Simulation summary

| formula | space group | functional | remark | mixing enthalpy with respect to P4/nmm YOF and P4/nmm LaOF [meV per atom] |
|---|---|---|---|---|
| LaY3O4F4 | I4mm | WC | doubtful: it includes the strain energy of another functional's geometry | 17.43 |